First-principles data

P63mc GaN containing 1.2×10²¹ cm⁻³ of Sn_N substitutional defects (2.78% of N sites), neutral dopants arranged periodically, fixed undoped r2SCAN cell, without spin-orbit interaction / LAK on r²SCAN geometries (remark: not checked against measurements) / calculated mean energy of the majority-spin Sn p level in the gap (above the valence band edge) 1.35 eV / calculated bottom of the majority-spin Sn p level in the gap (above the valence band edge) 0.93 eV / calculated top of the majority-spin Sn p level in the gap (above the valence band edge) 1.75 eV / filling of the majority-spin Sn p level in the gap 100 % / share on Sn of the majority-spin Sn p level in the gap 35 %